optB86b-vdW on r2SCAN geometries gives Cr dissolved in Al1 Ni1 (space group Pm3̄m, no. 221) (chemical potentials bounded by the elemental phases or spontaneous vacancy formation, competing compounds not considered) (remark: the same calculation in r2SCAN missed its lab check) a Q (V_Al mechanism, equilibrium, Ni-rich, from the most stable site) of 2.96 eV and an activation energy for Al-vacancy-mediated diffusion at equilibrium under Al-rich conditions, referenced to the most stable site of 4.84 eV.